HfO2/GaAs(110) interface, mean line of the regular Ga atoms inside the GaAs in a stack by PBEsol ΔSCF on HSE06 geometries (remark: one small model of the interface) => difference of the Ga 2p binding energy from that of gaseous GaCl3 (the solid's counted from the valence band maximum of GaAs, and the gas's from the vacuum level) -9.11 eV